Calculated properties

| formula | symmetry | theory | remark | ΔE_mix vs. C2/m InGeS3 and C2/m InSiS3 [meV atom⁻¹] |
|---|---|---|---|---|
| In2SiGeS6 | #8 | SG4 | doubtful: it includes the strain energy of another functional's geometry | 1.026 |